{"compound": "ScIrSi", "space_group": "P-62m", "method": "GGA-PBEsol", "V/N [Å^3/atom]": 15}